First-principles data

[DFT (PBE)] rhombohedral Pb₃Si₅ (No. 160), (11-20) slab, 6.4 Å thick film: work function = 4.28 eV
[DFT-LDA] VN (F-43m), (110) surface, 13.8 Å film: work function = 4.85 eV; vs expt.: VN (Fm-3m): work function = 3.56 eV
[DFT (PBEsol)] rhombohedral dititanium carbide (Ti₂C) (No. 166), (11-20) slab, 7.6 Å thick film: work function = 3.15 eV
[DFT (PBEsol)] orthorhombic HfZrC (No. 31), (100) slab, 10.0 Å thick film: work function = 3.18 eV
[vdW-DF-cx] theta-Al2Cu (I4/mcm), (101) surface, 5.6 Å film: work function = 4.34 eV
[DFT (PBEsol)] orthorhombic LaCoAl₄ (No. 51), (001) slab, 6.9 Å thick film: work function = 3.24 eV
[DFT (PBEsol)] hexagonal LaCu₂ (No. 191), (10-11) slab, 5.3 Å thick film: work function = 2.54 eV
[DFT-LDA] rhombohedral vanadium trichloride (VCl₃) (No. 148), free-standing 2D crystal, 2L: work function = 5.81 eV